Simulation summary

Calculations on TlSr2YBr8 (P2/m) with r2SCAN+rVV10 yield an EFG tensor eigenvalue Vzz for Y of 3.87 ×10²¹ V/m² and a (Vxx − Vyy)/Vzz at the Y site of 0.08. With DFT-r2SCAN, we obtain for CaAu4Si (Cmcm) an EFG tensor eigenvalue Vzz for Ca of -0.73 ×10²¹ V/m², a (Vxx − Vyy)/Vzz at the Ca site of 0.59, a size of the Ca NMR quadrupolar coupling CQ of 0.721 MHz, a highest zero-field quadrupole resonance frequency of the Ca nuclei of 0.149 MHz, an EFG tensor eigenvalue Vzz for Si of 1.17 ×10²¹ V/m² and a (Vxx − Vyy)/Vzz at the Si site of 0.60.